DFT results

ScAgSn (space group P63mc), substitutional cadmium impurity at the tin site (Cd_Sn), 1/12 substitution by BEEF-vdW => mean density of states in a window of roughly ±0.4 eV centred on EF 0.377 states/eV per atom
NiAs-type titanium monoselenide, substitutional lead impurity at the titanium site (Pb_Ti), 1/18 substitution by PBEsol => mean density of states in a window of roughly ±0.4 eV centred on EF 0.682 states/eV per atom
Pt3Cu7 (space group P-1) by r²SCAN+SOC => mean density of states in a window of roughly ±0.4 eV centred on EF 0.467 states/eV per atom
Hf6Sn2Ge (space group P-62m) by r2SCAN => mean density of states in a window of roughly ±0.4 eV centred on EF 0.393 states/eV per atom
Zr5Ge3 (space group Fmmm), neutral interstitial hydrogen atom (H_i), 32-atom simulation cell by r²SCAN+SOC => mean density of states in a window of roughly ±0.4 eV centred on EF 0.814 states/eV per atom
NbRuCo4 (space group F-43m), substitutional zirconium impurity at the niobium site (Zr_Nb), 1/4 substitution by r2SCAN => mean density of states in a window of roughly ±0.4 eV centred on EF 0.891 states/eV per atom, spin polarization ratio near the Fermi energy -48.52 %, total magnetic moment per cell 30.59 μ_B, max. atomic spin moment ms 1.905 μ_B
Cr3Si-type triniobium aluminide, substitutional lutetium impurity at the niobium site (Lu_Nb), Lu doping level: 16.7% by HISS+SOC => mean density of states in a window of roughly ±0.4 eV centred on EF 0.794 states/eV per atom
L12 TiPd3 (space group Pm-3m), As substituting for Pd, 1 in 24 by r2SCAN => mean density of states in a window of roughly ±0.4 eV centred on EF 0.866 states/eV per atom
Mn4Al13Si4 (space group I-4m2), substitutional iron impurity at the manganese site (Fe_Mn), 1/8 substitution by HSE03 => mean density of states in a window of roughly ±0.4 eV centred on EF 0.350 states/eV per atom, spin polarization ratio near the Fermi energy 4.59 %, total magnetic moment per cell 19.4 μ_B, max. atomic spin moment ms 3.077 μ_B
C15 PuRu2, substitutional platinum impurity at the ruthenium site (Pt_Ru), 1/16 substitution by vdW-DF2 (remark: doubtful) => mean density of states in a window of roughly ±0.4 eV centred on EF 2.169 states/eV per atom, spin polarization ratio near the Fermi energy 62.24 %, total magnetic moment per cell 32.14 μ_B, max. atomic spin moment ms 4.881 μ_B
Ca2Cu3Ga2 (space group C2/m), Zn substituting for Ga, 1 in 8 by HSE06 => mean density of states in a window of roughly ±0.4 eV centred on EF 0.351 states/eV per atom
Ti2GaC (space group R-3m), neutral vacant gallium site (Va_Ga), 64-atom simulation cell by r²SCAN+SOC => mean density of states in a window of roughly ±0.4 eV centred on EF 0.394 states/eV per atom